DFT (LDA) predicts that Sr₂AsCl (space group R-3m) has a C13 of 28.26 GPa, a C33 of 45.02 GPa, a C44 of 27.64 GPa, a Poisson's ratio νH in the Hill approximation of 0.255, a longitudinal acoustic velocity (polycrystalline average) of 4.088 km/s and a shear sound speed (polycrystalline) of 2.345 km/s. HSE12s predicts that BaSr₂Mg₃O₆ (space group C2) (+4.5% shear strain between [100] and [010]) has an electron effective mass of 0.43 m_e. DFT-PBEsol gives ordered LaPdZn₀.₅Cd₀.₅ (space group P-3m1) an electronic DOS in a window of about ±0.4 eV centered on the Fermi energy of 0.725 states/eV per atom. DFT-r2SCAN gives Mg₂AgAlTe₄ (space group I-42m) (-0.5% biaxial strain in the (100) plane) an orientationally averaged effective hole mass (harmonic average) of 0.488 m_e, an E_strain of 0.227 meV per atom and a mean in-plane stress σ∥ (positive = tensile) of -0.225 GPa. PET-OMat-S (machine-learned potential) gives Lu₂Mo₂C₃ (space group C2/m) (+1.5% biaxial strain in the (001) plane, other dimensions held) an E_strain of 7.959 meV per atom and a mean in-plane stress σ∥ (positive = tensile) of 5.782 GPa. DFT-HSE06 predicts that full-Heusler MnIr₂Si has a magnetic moment of 1.2 Bohr magnetons per atom. MACE-MPA-0 (machine-learned potential) predicts that MgScInSiO₆ (space group R3) has a compression modulus of 150 GPa. r2SCAN+D3(BJ) predicts that C22H12N2O2S (space group P-1) (at 4 GPa) (remark: doubtful: the cell isn't fully relaxed) has a calculated Eg (direct) of 0.702 eV. DFT-HSE06 gives Sr2Te3 (space group P-1) an electron effective mass of 0.21 m_e. DFT (LDA) predicts that Zr₂Co₃NiSi₄ (space group P-4m2) has a lowest optical-branch frequency at the BZ center (negative for an imaginary mode) of 123.5 cm⁻¹. MACE-MPA-0 (machine-learned potential) predicts that Lu₂ScAlO₆ (space group C2/m) has an average volume per atom of 11 Å³/atom. HSE06+D3(BJ) predicts that ordered TiSe₁.₅Te₀.₅ (space group P-6m2) (+2.4% uniaxial strain along [0001]) has an electronic DOS in a window of about ±0.4 eV centered on the Fermi energy of 0.282 states/eV per atom. DFT-r2SCAN gives Hf₂TiO₅ (space group Cmc2₁) (at 8 GPa) (remark: doubtful: the cell's symmetry or starting geometry may have kept it from a lower structure) a d_max from Hf to its first coordination shell of 2.213 Å and a volume change of -6.857 %. DFT-PBEsol gives Pb₂Lu₂O₅ (space group P4/mmm) an average volume per atom of 16 Å³/atom. v2-sregTM gives Hf₅MoCo₄ (space group P4/mmm) (+3% shear strain between [100] and [001]) a calculated band gap of 0.0 eV. PET-OMat-S (machine-learned potential) gives Na₂AgAuSe₂ (space group P-6m2) (remark: without LO-TO splitting) a maximum zone-center phonon frequency (no LO-TO splitting) of 162 cm⁻¹. PBE0 gives NaIn4I5 (space group R-3m) (+3.6% biaxial strain in the (0001) plane, other dimensions held) a calculated band gap of 2.9 eV. DFT-r2SCAN gives Pb₃Zn₃S₂Se₄ (space group Cm) an average volume per atom of 29 Å³/atom. DFT-HSE06 gives YLiO₂ (space group P6₃/mmc) an electron effective mass of 0.52 m_e. LDA+U predicts that HoCo₃B₂ (space group P6/mmm) has a calculated band gap of 0.0 eV. r2SCAN+D4 gives MgCu₂SiSSe₃ (space group P1) (P1 order with 50% unlike pairs) an orientationally averaged effective hole mass (harmonic average) of 0.500 m_e and an energy difference ΔE with respect to the Cm arrangement having 67% dissimilar-atom pairs of 15.73 meV per atom. DFT-HSE06 predicts that Mg₂BeZn₂Te₅ (space group I-4m2) (-0.8% uniaxial strain along [110]) (remark: doubtful: the cell may not be fully relaxed) has an average volume per atom of 29 Å³/atom. DFT-r2SCAN gives Ru₃Ni (space group Pmm2) a density of 11.65 g cm⁻³, a ⟨dNN⟩ of 2.580 Å, a unit-cell parameter a of 2.695 Å, a b lattice parameter of 4.182 Å, a unit-cell edge length c of 4.578 Å and a ⟨dNN⟩ (Ni site, 12-fold coordination) of 2.625 Å. DFT-HSE06 gives HgIn2PbI3Cl (space group P1) (Cm order with 42% unlike pairs) a calculated band gap of 1.5 eV. HSE06+D3 gives C₂H₆Se₆ (space group P2₁/c) (-1.5% uniaxial strain along [010]) a calculated band gap of 1.4 eV. PET-OMat-S (machine-learned potential) gives Rh₂Au (space group P-3m1) an average volume per atom of 15 Å³/atom. PET-MAD-S 1.6 (machine-learned potential) gives Mg₆Si₂NF (space group Fm-3m) (-0.8% biaxial strain in the (111) plane) an average volume per atom of 15 Å³/atom. LAK predicts that Mg₃Pt₃Zn₂ (space group Immm) (remark: doubtful: it includes the strain energy of another functional's geometry) has an E_f of -0.7 eV atom⁻¹. MS-B86bl gives Ta₂Co₆B (space group Fm-3m) (spins ferromagnetic) an electronic DOS in a window of about ±0.2 eV centered on the Fermi energy of 0.441 states/eV per atom, a near-EF spin polarization of -77.84 % and a largest local magnetic moment (spin contribution) of 0.224 μB. DFT (LDA) predicts that bismuthinite (Bi2S3) (space group Pnma) (at 6 GPa) has a calculated band gap of 0.9 eV. When Bi2S3 (orthorhombic, Pnma) at ambient pressure is measured, the band gap is 1.3 eV. HSE06+BSE gives BeTe (space group F-43m) (+6.75% shear strain between [110] and [001]) a RI at 589 nm (incl. excitons) of 3.023. When unstrained BeTe (F-43m) is measured, the refractive index is 2.65 (at 589 nm). DFT-HSE06 gives LaCuSb (space group P63/mmc) an E_f of -1.0 eV atom⁻¹.